Computed values

formula & symmetry & case & functional & remark & result \\
\hline
LiAlCl4 & No. 14 & (100) face, terminated by Cl over Cl and Al, from the bulk band edges & HSE06 & - & conduction band minimum below the vacuum level 2.5 eV \\
Ca6NbO8 & Fm-3m & (110) surface, ending in half a plane of Ca over 2 O & r2SCAN & - & E$_{surf}$ 1.1 J m-2 \\
YSbSe3 & P21/m & N on Se's site, site 2e at 0.1 0.25 0.66, in the growth that favours it most & r²SCAN+rVV10 with HSE06 band edges & - & midgap formation energy 2.01 eV \\
ErNaS$_{2}$ & R$\bar{3}$m, no. 166 & Mg replacing Na & r²SCAN with HSE06 band edges & further charges may be stable; 4f levels left out & (+/0) CTL above the VBM 3.20 eV; (+/0) CTL below the CBM 0.05 eV \\
corundum-type Ga$_{2}$O$_{3}$ & - & S replacing O, Δμ at the growth limit of lowest defect ΔH$_{f}$ & r²SCAN with HSE06 band edges & further charges may be stable & midgap formation energy 2.71 eV \\
Ba$_{4}$BiO$_{6}$ & R$\bar{3}$c, no. 167 & (10$\bar{1}$1) surface plane, outermost layer Ba, subsurface O and, on the other side, outermost layer O, subsurface O & r2SCAN & - & mean surface excess energy per unit area 0.56 J m-2; half the trace of the mean surface stress tensor (tensile positive) 0.7 N/m \\
NiUSe3 & Pnma & (010) surface, ending in half a plane of Ni over Se & r2SCAN & - & outward shift δz of outer Ni atoms with respect to mid-slab -0.47 Å \\
Th3P4-type Hf$_{3}$N$_{4}$ & - & P replacing N, assuming phase equilibrium with the bulk decomposition products & r²SCAN with HSE06 band edges & - & midgap formation energy 6.09 eV \\